Simulation summary

Within TM, the (100) surface of Pb2SeTe in Pmn21 (11.4 Å film) is found to have a VBM depth below vacuum of 4.6 eV.